First-principles data

DFT (PBEsol) run on TaSiC2(11-20) slab (#160), 6.4 Å film finished: γ_surf = 2.06 J/m^2
DFT-LDA run on Ti4CN3(11-20) slab (#166), 4.5 Å film (remark: doubtful: it includes the strain energy of another functional's geometry) finished: γ_surf = 3.66 J/m^2